Calculated properties

PET-OMat-S (machine-learned potential) run on BaSrCo2Ga2Sn4 (Amm2) finished: compression modulus = 57 GPa
MACE-MPA-0 (machine-learned potential) run on Na2ScSbS4 (P2/m, No. 10) finished: compression modulus = 44 GPa
DFT-PBEsol run on CaAuAs (P-6m2, No. 187) finished: compression modulus = 68 GPa
DFT-r2SCAN run on RhNiAl2 (Fm-3m, No. 225) finished: compression modulus = 193 GPa
SevenNet-0 (machine-learned potential) run on Sr2IrGe (R3m) finished: compression modulus = 16 GPa
DFT-PBEsol run on In2GaPBi2 (P3m1) finished: compression modulus = 45 GPa
DFT-PBEsol run on Cu2Ag3 (C2/m) finished: compression modulus = 133 GPa
DFT-PBEsol run on Li2SiTe3 (Cc, No. 9) finished: compression modulus = 22 GPa
DFT-PBEsol run on V2WMoSi4 (Pmm2, No. 25) finished: compression modulus = 197 GPa
DFT (LDA) run on Sn3P4 (P-43m, No. 215) finished: compression modulus = 49 GPa
HSE06+D3(BJ) run on AsSeI (P2_1/m, No. 11) finished: compression modulus = 24 GPa
DFT-PBEsol run on In2AlAs3 (P-3m1, No. 164) finished: compression modulus = 76 GPa
PET-MAD-S 1.6 (machine-learned potential) run on ZrWSn2Se3S5 (P1, No. 1) finished: compression modulus = 36 GPa
MACE-MPA-0 (machine-learned potential) run on Nb8AgPd3 (C2/m, No. 12) finished: compression modulus = 164 GPa
DFT-PBEsol run on In4GaNSb4 (R3m, No. 160) finished: compression modulus = 48 GPa
PET-OMat-S (machine-learned potential) run on TiIr (Cmmm, No. 65) finished: compression modulus = 214 GPa
rVV10 run on ZrPtS4 (Cm, No. 8) finished: compression modulus = 45 GPa
DFT-PBEsol run on AuZn2 (C2/m) finished: compression modulus = 120 GPa
PET-OMat-S (machine-learned potential) run on MgBe4CdTe6 (P3, No. 143) finished: compression modulus = 46 GPa
PET-OMat-S (machine-learned potential) run on Ir3PtGa4 (P4/mmm, No. 123) finished: compression modulus = 196 GPa
PET-OMAD-S (machine-learned potential) run on Y3AlO (Pm-3m, No. 221) finished: compression modulus = 83 GPa
PET-OMAD-S (machine-learned potential) run on Ag3Ga (P-6m2, No. 187) finished: compression modulus = 102 GPa
DFT-PBEsol run on TaTi3C2Si2 (Pmm2, No. 25) finished: compression modulus = 164 GPa
N12 run on IrGa2 (Fm-3m, No. 225) finished: compression modulus = 151 GPa